Q: What does r2SCAN+rVV10 on rescaled r2SCAN geometries give for interstitial Cl in NbC (space group Fm-3m) (another low site, Cl takes a site of C and pushes that atom out, Cl next to 6 Nb and 7 C, host C displaced off the lattice sites, 0.12 Å from the nearest ideal C site) (remark: not checked against measurements; the small cell strains the interstitial, raising its energy)?
A: The energy relative to the most stable r2SCAN site (Cl with 6 Nb and 6 C neighbors, host C displaced off the lattice sites) excluding zero-point energy is 0.12 eV.

Task: estimate the PBEsol on rescaled r2SCAN geometries result for interstitial C in HfN (space group Fm-3m) (another low site, C takes a site of N and pushes that atom out, C next to 1 N, host N displaced off the lattice sites, 0.01 Å from the nearest ideal N site) (remark: not checked against measurements).
Answer: energy relative to the most stable r2SCAN site (C with 6 Hf and 1 N neighbors, host N displaced off the lattice sites) excluding zero-point energy -0.28 eV